{"compound": "one adsorbed Fe atom on the bare (100) surface of TiC", "method": "r²SCAN+rVV10", "minimum adatom–C distance at the TS of the lowest-barrier hop [Å]": 1.84, "perpendicular height at the transition state for the most favourable hop, referenced to the clean surface's highest atom [Å]": 1.70, "Bader partial charge at the lowest-barrier hop's transition state [e]": 0.36, "absolute Hirshfeld spin moment of the adatom at the saddle point of the easiest hop [Bohr magnetons]": 2.85}